First-principles data

| Crystal | Space group | System | Theory | Result | experiment |
|---|---|---|---|---|---|
| Ti5CN4 | R-3m | -2% biaxial strain in the (0001) plane | PBEsol | lattice constant a 2.927 Å; lattice constant c 37.04 Å; density 5.572 g/cm³; mean distance to the nearest neighbour 2.088 Å; shortest distance from N to its first shell of neighbours 2.084 Å; longest distance from N to its first shell of neighbours 2.112 Å | - |
| LaIrPb₃ | I4mm | - | LDA | volume 26.3 Å³/atom | - |
| FeNiB | Fmmm | -3% biaxial strain in the (010) plane, other dimensions held | MACE-MPA-0 (machine-learned potential) | energy relative to the unstrained cell 28.27 meV/atom; mean in-plane stress, positive in tension -18.21 GPa | - |
| Sr₂ScMn₃O₇ | Pmmm | - | r²SCAN | theoretical gap between filled and empty bands at the mesh's k-points, which can be wider than the band gap (0 if under 0.1 eV) 0.00 eV | - |
| fcc Ni | - | ferromagnetically ordered | PBE | net moment 0.62 μB/atom | Ni (fcc, Fm-3m): saturation moment per atom 0.6 μB |
| Ba3Ti2SnO9 | Cmmm | -1.2% uniaxial strain along [100] | PBE | theoretical smallest direct gap 2.382 eV | - |
| NaLi₇O₄ | Cm | -0.5% equibiaxial strain in (010) | PBEsol | mean electron mass 0.66 m_e | - |
| GeSi₃ | Pmn2₁ | (001) in-plane biaxial strain of +1.5%, no out-of-plane cell relaxation | LDA | lowest optical phonon at the zone centre (negative if imaginary) 102.3 cm⁻¹ | - |